Simulation summary

Formula & Space group & Functional & Calculated band gap [eV] \\
\hline
Be2CoMnO4 & I-4 & r²SCAN & 1.57 \\